compound; symmetry; system; functional; remark; result
monoclinic Pd₄CuIn; C2/m; Zn substitutional on Pd (next to 2 Cu, 3 In and 7 Pd), on 1 of 24 sublattice sites; hybrid DFT (HSE06); -; density of states within about 0.4 eV of the Fermi level 0.277 states/eV per atom
tetragonal Mg₂IrSi₂; P4/mbm; -; DFT-LDA; -; density of states within about 0.4 eV of the Fermi level 0.180 states/eV per atom
L10 NiFe; -; As substitutional on Fe, on 1 of 16 sublattice sites; r2SCAN+rVV10; -; "density of states within about 0.4 eV of the Fermi level 0.586 states/eV per atom; spin polarisation near the Fermi level -51.76 %; net spin moment of the cell 53.9 μB; largest spin moment on one atom 2.993 μB"
MgLa2Pd3As4; P-4m2; -; DFT-LDA; -; density of states within about 0.4 eV of the Fermi level 0.358 states/eV per atom
monoclinic Ta₄MoSSe₉; Cm; Sb substitutional on Se (site 9 of 9), on 1 of 27 sublattice sites; HSE06+D3(BJ); doubtful: this method may have relaxed the cell to another structure than the given one; density of states within about 0.4 eV of the Fermi level 0.425 states/eV per atom
Nb; Im-3m; -; DFT (PBEsol); -; density of states within about 0.4 eV of the Fermi level 1.421 states/eV per atom
Ba2Ir3O8; C2/m; Cl substituting for O (site 2 of 3), 1 in 16; vdW-DF; doubtful: the average over energy may be far from the value at the Fermi level itself, and can even change the other way; density of states within about 0.4 eV of the Fermi level 0.416 states/eV per atom
TaV2W3; P4/mmm; neutral V vacancy, 24-atom cell; r2SCAN+SOC; -; density of states within about 0.4 eV of the Fermi level 0.855 states/eV per atom